At the r2SCAN level, the oxygen vacancy with an added nitrogen atom near the interface of orthorhombic Hf₀.₅Zr₀.₅O₂(100) deposited on amorphous Al₂O₃ (within non-crystalline Al₂O₃, 0.7 Å from interface no. 1) (remark: one site in one model; the glass itself may hold the carrier; the passivant doesn't stay bonded at the defect; the defect moves or rebonds away from this site; includes a wider rearrangement of the stack; the same calculation in HSE06 missed its lab check) shows an E(+4/+2) − Ev, orthorhombic Hf₀.₅Zr₀.₅O₂ of 0.67 eV.
According to HSE06, Zr substituting for Si near the interface of orthorhombic-phase Hf₀.₅Zr₀.₅O₂(100) on amorphous SiO₂ (1.5 Å deep in the a-SiO₂ layer measured from interface 1, bonded to 4 O) (remark: one site in one model; one charge is only metastable; this method missed its lab check) has an E(-1/-2) − Ev, orthorhombic Hf₀.₅Zr₀.₅O₂ of 5.74 eV, an EC − ε(-1/-2) for orthorhombic Hf₀.₅Zr₀.₅O₂ of -0.18 eV, an ε(-1/-2) − E_VBM, a-SiO₂ of 6.27 eV and a thermodynamic transition level (-1/-2), energy below the conduction band minimum of amorphous SiO₂ of 1.20 eV.